compound; space group; method; result
IrRuCoV; Pmmm; r²SCAN; "stiffness coefficient c11 380 GPa; stiffness coefficient c12 213 GPa; stiffness coefficient c13 234 GPa; stiffness coefficient c22 373 GPa; stiffness coefficient c23 203 GPa; stiffness coefficient c33 399 GPa"
LaPt2; Cmcm; r²SCAN; "stiffness coefficient c11 186 GPa; stiffness coefficient c12 115 GPa; stiffness coefficient c13 115 GPa; stiffness coefficient c22 178 GPa; stiffness coefficient c23 83.2 GPa; stiffness coefficient c33 199 GPa"
V₃B₂; P4/mbm; r²SCAN; "stiffness coefficient c11 590 GPa; stiffness coefficient c12 104 GPa; stiffness coefficient c13 138 GPa; stiffness coefficient c33 493 GPa; stiffness coefficient c44 227 GPa; stiffness coefficient c66 192 GPa"
GaY₂Si₂; Immm; r²SCAN; "stiffness coefficient c11 146 GPa; stiffness coefficient c12 48.2 GPa; stiffness coefficient c13 61.8 GPa; stiffness coefficient c22 121 GPa; stiffness coefficient c23 54.0 GPa; stiffness coefficient c33 190 GPa"
YC₂; C2/m; r²SCAN; stiffness coefficient c46 -9.1 GPa
C10H13NOS; P-1; r2SCAN+rVV10; "stiffness coefficient c11 15.6 GPa; stiffness coefficient c12 8.9 GPa; stiffness coefficient c13 9.4 GPa; stiffness coefficient c22 16.3 GPa; stiffness coefficient c23 7.8 GPa; stiffness coefficient c33 22.3 GPa"
La2RuIr3Si4; P-4m2; r²SCAN; "stiffness coefficient c11 310 GPa; stiffness coefficient c12 123 GPa; stiffness coefficient c13 85.9 GPa; stiffness coefficient c33 192 GPa; stiffness coefficient c44 110 GPa; stiffness coefficient c66 140 GPa"
Ba3Ag2Zn4; C2/m; r²SCAN; "stiffness coefficient c44 7.7 GPa; stiffness coefficient c55 10.0 GPa; stiffness coefficient c66 7.9 GPa; stiffness coefficient c15 -4.6 GPa; stiffness coefficient c25 -5.3 GPa; stiffness coefficient c35 -4.4 GPa"